Simulation summary

formula; space group; theory; result
Cs2Zr(BO3)2; R-3m, no. 166; r2SCAN+rVV10 shifted to the HSE06 gap; "onset of direct absorption at 1 per μm 6.20 eV; computed onset above band gap 1.01 eV; onset of direct absorption at 10 per μm 6.54 eV; direct absorption at 589 nm 0.00 per μm; efficiency of an ideal solar cell 0.5 μm thick by direct absorption 0.0 %"
SrIn2Te2Se2; Cccm, no. 66; r2SCAN+rVV10; "shear modulus 9.7 GPa; Young's modulus 26.1 GPa; Poisson ratio 0.34; density 5.31 g/cm³; hydrostatic bulk modulus 27.2 GPa; universal anisotropy index 8.9"
MgNiSi2; P2_1/m, no. 11; DFT (r2SCAN); volume 14.7 Å³ per atom
K5Se3; I4/m, no. 87; r2SCAN+rVV10 shifted to the HSE06 gap; "computed onset above band gap 2.00 eV; onset of direct absorption at 10 per μm 4.51 eV; direct absorption at 589 nm 0.55 per μm; efficiency of an ideal solar cell 0.5 μm thick by direct absorption 8.6 %"